First-principles data

* V2Cr2C3 (space group C2/m), +1.5% biaxial strain in the (001) plane, other dimensions held: MACE-MPA-0 (machine-learned potential) strain energy 8.395 meV atom⁻¹, average in-plane stress (tensile positive) 9.055 GPa
* rhombohedral C2 Pb1 Si2 (space group R3m): r2SCAN+rVV10 volume per atom 15.1 Å³ per atom